Simulation summary

Calculations on Co12Pd4N3 in P4/mmm with r2SCAN meta-GGA yield a formation energy from the elements of 0.00 eV per atom.
With r2SCAN meta-GGA, we obtain for TiRu2 in Cm a formation energy from the elements of -0.53 eV per atom.
With r2SCAN+rVV10, we obtain for AlGa₂SbTe₆ in #166 a formation energy from the elements of -0.22 eV per atom.
Calculations on Ni₂BaCl₆ in #60 with r2SCAN+U yield a formation energy from the elements of -1.58 eV per atom.
Calculations on Ru₂RbF₆ in #166 with r2SCAN meta-GGA yield a formation energy from the elements of -2.03 eV per atom.
Calculations on NaLiS in P4/nmm with HSE06 hybrid DFT yield a formation energy from the elements of -1.32 eV per atom.
Calculations on GaMn₃Ti₂ in #194 with r2SCAN meta-GGA yield a formation energy from the elements of -0.23 eV per atom.
With r2SCAN meta-GGA, we obtain for BaSr3Ti2Tc2O12 in P4/mmm a formation energy from the elements of -2.94 eV per atom.
With r2SCAN meta-GGA, we obtain for BiLi₂IO₅ in #143 a formation energy from the elements of -1.16 eV per atom.
With r2SCAN meta-GGA, we obtain for BaHg₂As₂O₈ in #148 a formation energy from the elements of -1.44 eV per atom.
With r2SCAN+U+rVV10, we obtain for VSnO₂ in #14 a formation energy from the elements of -1.88 eV per atom.
With HSEsol, we obtain for MgBeH4 in Pnma a formation energy from the elements of -0.17 eV per atom.
Calculations on Ti2AuZnSb3 in P3m1 with r2SCAN+rVV10 yield a formation energy from the elements of -0.35 eV per atom.
With r2SCAN meta-GGA, we obtain for CoMnGaCrN4 in P3m1 a formation energy from the elements of -0.35 eV per atom.
Calculations on Pt₂CoTe₄ in #164 with r2SCAN+rVV10 yield a formation energy from the elements of -0.23 eV per atom.
Calculations on GaMn₂ in #139 with r2SCAN meta-GGA yield a formation energy from the elements of -0.14 eV per atom.